Simulation summary

crystal; space group; case; functional; remark; result; lab value
LaY2AlC; P4/mmm, tetragonal; neutral antisite Al on the La sublattice, simulation box of 40 atoms; HSE12s; -; density of states within about 0.4 eV of the Fermi level 0.339 states/eV per atom; -
CaPtGeSi2 (100); I4mm, tetragonal; slab thickness = 6.4 Å; GGA-PBEsol; doubtful; density of states within about 0.2 eV of the Fermi level 0.525 states/eV per atom; -
Mg2AgAlTe4; I-42m, tetragonal; Ti dopant on an Al site, 1 of 5 replaced; HSE06 hybrid DFT; doubtful: it includes the strain energy of another functional's geometry; substitution energy 0.04 eV; -
Pd14ZnAs; Amm2, orthorhombic; Cu dopant on a Pd site (site 1 of 7), 1 of 28 replaced; GGA-PBEsol; -; density of states within about 0.4 eV of the Fermi level 1.127 states/eV per atom; -
SrMg2O3 (100); Immm, orthorhombic; slab thickness = 5.0 Å; r2SCAN+D3(BJ)-ATM; -; electron affinity 2.17 eV; -
L21 ZrPd2Sn; -; -; rVV10; -; density of states within about 0.4 eV of the Fermi level 0.464 states/eV per atom; -
Mg2AgGaS4 (100); I-42m, tetragonal; slab thickness = 8.5 Å; DFT-LDA; doubtful: it includes the strain energy of another functional's geometry; surface energy 1.05 J/m2; -
SrCo2C2; I4/mmm, tetragonal; Ni dopant on a Co site, 1 of 10 replaced; GGA-PBEsol; -; density of states within about 0.4 eV of the Fermi level 0.315 states/eV per atom; -
ordered GaAs0.25Sb0.75; Cm, monoclinic; Al dopant on a Ga site (site 2 of 6), Al doping level: 6.25%; HSEsol; -; "calculated widest gap near the Fermi level 0.827 eV; calculated gap between filled and empty levels 0.827 eV"; undoped GaAs0.25Sb0.75 (alloy, F-43m): band gap 0.68 eV (polycrystal, 300 K, optical)
VCrIrSi; F-43m, cubic; In dopant on a Si site, In doping level: 12.5%; HSE06 hybrid DFT; -; density of states within about 0.4 eV of the Fermi level 0.318 states/eV per atom; -
Mg3Y3Rh2Zn; P-62m, hexagonal; -; SOGGA; -; density of states within about 0.2 eV of the Fermi level 0.636 states/eV per atom; -
LaFe2Si; R3m; (11-20) surface, 5.9 Å film; PBEsol+DMFT; -; "largest lasting moment of a d shell in the paramagnet 1.675 μB; largest instantaneous moment of a d shell 2.278 μB; mass enhancement of the quasiparticles 2.792"; -